Computed values

We ran hybrid DFT (HSE06) on Zr3InC [Pm-3m] and found that its lowest zone-centre optic mode frequency (negative when imaginary) is 133.3 cm⁻¹.
We ran r2SCAN+D4 on monoclinic Na2LiAgAu2C6 [C2] (remark: doubtful: it includes the strain energy of another functional's geometry) and found that its excess enthalpy over a mechanical mixture of R32 Na2LiAg3C6 and R32 Na2LiAu3C6 is -1.925 meV/atom.
When orthorhombic Y2Ag5PtP2 [Fmm2] is calculated with DFT (r2SCAN), the heat of formation is -0.52 eV/atom.
When tetragonal LiCd2GaS4 [I-42m] (-3% biaxial strain in the (001) plane) is calculated with TASK, the calculated bandgap is 3.45 eV.
When cubic Fr2MnCl6 [Fm-3m] is calculated with r2SCAN+SOC, the maximum spin magnetic moment on a single atom is 3.076 μ_B and the maximum absolute local orbital moment is 0.001 μ_B.
We ran DFT (PBEsol) on monoclinic Sr2AgAuO4 [C2/m] and found that its me* is 0.31 m_0.
When monoclinic Y2ScRh3Ni6 [C2/m] is calculated with r2SCAN+rVV10, the near-Fermi-level density of states (DOS, window half-width ≈ 0.4 eV) is 0.743 states/eV per atom, the electron spin polarization in an energy window around EF is -41.12 %, the maximum spin magnetic moment on a single atom is 0.602 μ_B and the excess enthalpy over a mechanical mixture of P4/mmm ScRhNi2 and P4/mmm YRhNi2 is 6.582 meV/atom.
We ran r2SCAN+SOC on orthorhombic MgScCu [Cmcm] (on the lattice of MgScPt) and found that its near-Fermi-level density of states (DOS, window half-width ≈ 0.2 eV) is 0.636 states/eV per atom.